Calculated properties

| compound | case | theory | remark | ¹⁷O quadrupolar coupling constant C_Q [MHz] |
|---|---|---|---|---|
| a-InGaZnO₄ at a low density of 4.75 g/cm³ | O atom (bonded to 1 In, 1 Ga and 2 Zn; 3.31 Å from the defect) at interstitial H (charge -1; as H on metal; nearest metals Ga at 1.7 Å, In at 2.0 Å, In at 2.4 Å, In at 3.2 Å and Ga at 3.4 Å) | HSE06 on r²SCAN geometries | such values missed their lab check; a learned potential made the glass; usually not the lowest form at this charge | -2.40 |